First-principles data

According to PBE0-D3(BJ)/SMD//B3LYP-D4, the aqueous reaction Si(NH2)2NH(SiH2NH)3 (ring cluster model of silicon nitride) + H3PO4 with Si–N cleavage at Si(NH2)2-NH (3 further explicit waters, etchant at 1 mol/L, associative path) (remark: this method missed its lab check; ωB97M-V's Si-N barriers are far below those from measured etch rates) has a Gibbs free energy barrier at 25 °C (largest rise from the reactants or any preceding minimum) of 36.3 kJ/mol and a log₁₀(k_TST/s⁻¹) per bond (25 °C, [etchant] = 1 M) of 6.4.
According to rev-vdW-DF2//r2SCAN+rVV10, the reaction O-AlEt2* + H2O2 → O-AlEt(OOH)* + C2H6 (co-reactant's ligand exchange; following O-H* + AlEt3 → O-AlEt2* + C2H6; the grafted Al is bonded to one O and one OH of the surface) on (101) surface of α-cristobalite SiO2 with 4.9 Q³ silanols per nm² (1.63 nm² cell) (remark: not checked against measurements) has a reaction energy from separated reactants to separated products of -1.43 eV, an overall reaction energy at the most favourable site found (isolated reactants → isolated products) of -1.82 eV and a ΔE (separated reactants → adsorbed products, before desorption) of -1.32 eV.
At the HSE06 on r2SCAN geometries level, a Zn atom (bonded to 4 O; 3.10 Å from the defect) at interstitial H (charge -1; as H on metal; nearest metals In at 1.8 Å, In at 2.1 Å, In at 2.4 Å, Zn at 3.0 Å and Zn at 3.1 Å) in a-InZnO (In:Zn = 2:1) (remark: such values missed their lab check; a learned potential made the glass; usually not the lowest form at this charge) shows a ⁶⁷Zn NQCC (C_Q) of 16.8 MHz.
At the PBEsol on HSE06 geometries level, a H–O defect pair (H_{i}–O_{i}) in bixbyite Y2O3 (charge 0, spin 1/2, about C1 symmetry, nucleus: O with 4 Y at 2.25 to 2.30 Å, 2.77 Å from the atom with the most spin) (remark: this charge is never the stable one) shows a ¹⁷O hyperfine coupling (Axx + Ayy + Azz)/3 of -5.29 MHz, a ¹⁷O anisotropic HFCC A_aniso (A∥ = A_iso + 2A_aniso) of -7.80 MHz, a ¹⁷O quadrupole coupling constant of -0.87 MHz and a spin-up minus spin-down electron count in the atom's Voronoi cell of 0.049 electrons.
At the PBEsol level, the band of the O-H stretch of hydrogen-bonded OH bonded to two Al and Hf (the higher in wavenumber of 2 such; one mode per cell) at the reacting site after the step O-H* + Hf(OMe)4 → O-Hf(OMe)3* + MeOH on hydroxylated α-Al2O3(0001) surface with 15.3 bridging OH groups per nm² (1.4 nm² cell) (remark: such values missed their lab check in r2SCAN+rVV10; the product may have lower forms) shows a harmonic vibrational wavenumber ν̃ of 3582 1/cm.
At the HSE06 (partly with r2SCAN force constants) + T-matrix and Boltzmann transport level, an In-on-Zr substitution in baddeleyite (ZrO2) (charge -1, no free-carrier scattering, 1e20 defects/cm³) (remark: the same calculation in r2SCAN missed its lab check on dopants that give free carriers; the defect's scattering is probably a little low; the host's anharmonic force constants fit less well than usual) shows a mode-averaged phonon-defect scattering rate at 3 THz with only the interatomic force constants (IFCs) perturbed of 17 ns⁻¹, a mode-averaged phonon-defect scattering rate at 4 THz with only the interatomic force constants (IFCs) perturbed of 30 ns⁻¹ and a mode-averaged phonon-defect scattering rate at 6 THz with only the interatomic force constants (IFCs) perturbed of 27 ns⁻¹.
At the HSE06 on r2SCAN geometries level, an O atom (neighbours Ga at 1.97 Å (which has 5 O), In at 2.13 Å (6 O), In at 2.13 Å (6 O), In at 2.60 Å (5 O); 2.71 Å from the defect) at an O vacancy holding two H (charge 0; as two H on metals; the missing O was bonded to 4 In; nearest metals In at 2.1 Å, In at 2.2 Å, In at 2.4 Å, In at 2.6 Å and In at 3.8 Å) in amorphous mixed oxide of indium, gallium and zinc in the atomic proportions 3:1:1 (remark: such values missed their lab check; a learned potential made the glass; the structure isn't a minimum in HSE06) shows a ¹⁷O quadrupole coupling C_Q (eQV_zz/h) of 2.98 MHz and a ηQ of 0.60.
According to BEEF-vdW on rev-vdW-DF2 geometries, an ordered monolayer of the sulfonic acid C10H5F17O3S (R-SO3H → RSO3* + ½ H2, R = 1H,1H,2H,2H-perfluorodecyl) on clean Co(0001) (2.72 molecules per nm², 1 per cell) (remark: not checked against measurements) has an energy of reaction per attached molecule starting from the unfunctionalised substrate and the gas (negative if downhill) of -1.86 eV and a bare-substrate work function of 5.14 eV.
According to ωB97M-V//ωB97X-D3(BJ), gaseous SeCl(OSiMe3) (name: chloro(trimethylsiloxo)selenium) (remark: not checked against measurements) has an ionisation energy (vertical) of 8.65 eV, an adiabatic ionization potential of 8.18 eV, an EA (vertical) of 0.07 eV, an AEA of 1.82 eV and a vertical detachment energy (VDE) of the anion of 3.62 eV.
According to RPBE//r2SCAN+rVV10, the reaction F* + SiF3* → SiF4 (ligand's removal by a reducing agent's fragment; following SiF4 → SiF3* + F*; the grafted Si is bonded to one Pt of the surface) on clean Pt(111) (1.07 nm² cell) (remark: not checked against measurements; its electronic state is in doubt) has a reaction energy with products at infinite separation of -1.56 eV and a ΔE_rxn (adsorbed products, before desorption) of 0.06 eV.
At the r2SCAN+rVV10 level, a shorted capacitor of polar (Pca21) ZrO2 (111) between Ag(111) electrodes (6 cation planes thick, fcc Ag strained to fit the film, abrupt single-domain model, polarization counted from cubic fluorite) (remark: the same calculation in HSE06 missed its lab check; the electrode is strained by up to 6.2%) shows a Φn (P pointing away from the interface) of 1.64 eV, an electron barrier height for polarization directed toward the interface of 1.16 eV, a depth of the valence-band maximum below the electrode Fermi level (P away from the interface) of 2.77 eV and a φBp at the interface where P points from the film into the electrode of 3.25 eV.
At the harmonic transition-state theory on RPBE//rev-vdW-DF2 level, Al(CH3)2Cl* → Al(CH3)2* + Cl* on Al/Rh-terminated RhAl(110) with 3.0 preadsorbed PF3 per nm² (1.01 nm² cell) (remark: the saddle has no imaginary mode on a rigid slab; may be too fast, as any rise to the separated fragments isn't counted; the reactant is unbound in this method, so this means little) shows a log10(k1/s⁻¹), forward step, T = 200 °C of 11.5, a log10(k1/s⁻¹), forward step, T = 300 °C of 11.7 and a log10(k1/s⁻¹), forward step, T = 400 °C of 11.9.
According to LDA, anatase TiO2 co-doped with 3 Sb and 1 Li on Ti sites per 16 formula units (lowest arrangement found, stress-free, space group C2, the ideal anatase cell's axes a ≤ b, single domain at 0 K and fixed strain) (remark: the same calculation in r2SCAN+rVV10 missed its lab check) has an effective k value along b over ±1 MV/cm of 33.4, a P_ind along b (E = 1 MV/cm, stiffer sense) of 2.86 μC cm⁻², an energy stored per unit volume in a 1 MV/cm field along the stiffer of the ±b directions of 1.43 J/cm³, a b-axis polarisation at 1 MV/cm relative to zero field (softer sense) of 2.87 μC cm⁻² and an energy-storage density W at E = 1 MV/cm (E ∥ b, softer polarity) of 1.43 J/cm³.
According to PBEsol + Landauer transport, substitutional Ti on the Ru site at the Σ5(210)[001] symmetric tilt grain boundary of CsCl-type RuAl (0.84 solute atoms per nm²) (remark: the same calculation in r2SCAN missed its lab check on pure metals' clean boundaries; may not be converged) has an impurity-induced excess boundary resistance (resistance × area) of 0.32 fΩ m², a RA of 2.02 fΩ m², an average reflection probability R of 73.0 % and a ballistic Landauer conductance per unit area of 0.3614 ×10¹⁵ S/m².
According to harmonic transition-state theory on r2SCAN+rVV10//rev-vdW-DF2, SiCl4* → SiCl3* + Cl* on NbSi2(10-12), Si-terminated, 6.5 CH3 nm⁻² precoverage (1.53 nm² cell) (remark: the same calculation in rev-vdW-DF2 missed its lab check on clean surfaces' barriers; the barrier may be too high, as the path starts above the reactants' lowest state; the surface itself rearranges; may include a further rebuilding of the surface; the barrier may be too low, as DFT didn't follow the whole path; may be too fast, as any rise to the separated fragments isn't counted) has a log10 of the unblocked reaction probability per gas-surface encounter at 300 °C (no blocking by the layer) of -14.0.
At the r2SCAN+rVV10//rev-vdW-DF2 level, CH3O adsorbate on Ru(0001) predosed with 0.6 p-cymene per square nanometre (1.59 nm² cell, cymene: p-cymene) (remark: the same calculation in rev-vdW-DF2 missed its lab check on clean surfaces) shows a formation energy (gas-phase references: CH4, H2O, H2) of 0.40 eV.